First-principles data

Crystal, Symmetry, System, Theory, Electron affinity [eV]
Cs2KIrF6, "Fm-3m, No. 225", "(110) slab, 12.8-Å-thick slab", optPBE-vdW, 2.46
In2GaSb3, "Imm2, No. 44", "(010) slab, 6.8-Å-thick slab", LDA, 4.58